Computed values

Formula; Space group; Case; Functional; Result
Co2PtNi3; R-3m; -; MACE-MPA-0 (machine-learned potential); lowest Γ-point phonon frequency excluding acoustic modes (imaginary reported as negative) 90.88 cm⁻¹
Ga5IrU; P4/mmm; [100] axis strained uniaxially by +1.5%; SevenNet-0 (machine-learned potential); lowest Γ-point phonon frequency excluding acoustic modes (imaginary reported as negative) 69.57 cm⁻¹
In3Au3Ni3Pd; P3m1; -; PET-OMat-S (machine-learned potential); lowest Γ-point phonon frequency excluding acoustic modes (imaginary reported as negative) 42.33 cm⁻¹
In3Rh4Y2; P-3m1; -; PET-OMat-S (machine-learned potential); lowest Γ-point phonon frequency excluding acoustic modes (imaginary reported as negative) 34.57 cm⁻¹
C11H7AuIN; P-1; -; r²SCAN+D3(BJ); lowest Γ-point phonon frequency excluding acoustic modes (imaginary reported as negative) 22.07 cm⁻¹
Zn4As; Pm-3m; -; PET-OMAD-S (machine-learned potential); lowest Γ-point phonon frequency excluding acoustic modes (imaginary reported as negative) -97.34 cm⁻¹
MoCo4Al5; P4/mmm; -; MACE-MPA-0 (machine-learned potential); lowest Γ-point phonon frequency excluding acoustic modes (imaginary reported as negative) 82.11 cm⁻¹
PdAu6Sn; I4/mmm; -; HSE06; lowest Γ-point phonon frequency excluding acoustic modes (imaginary reported as negative) 47.83 cm⁻¹
CuYS2; C2/m; -; PBEsol; "lowest Γ-point phonon frequency excluding acoustic modes (imaginary reported as negative) 85.22 cm⁻¹; one-third of the trace of the high-frequency dielectric tensor 8.604; static refractive index n(0) averaged over directions 2.933"
Al2In3P5; R3m; -; PET-OMat-S (machine-learned potential); lowest Γ-point phonon frequency excluding acoustic modes (imaginary reported as negative) 42.02 cm⁻¹
Ga3Ge2; R-3m; -; PBEsol; lowest Γ-point phonon frequency excluding acoustic modes (imaginary reported as negative) 80.50 cm⁻¹
Li2RhGa; F-43m; +1.2% biaxial strain in the (001) plane; N12; lowest Γ-point phonon frequency excluding acoustic modes (imaginary reported as negative) 192.3 cm⁻¹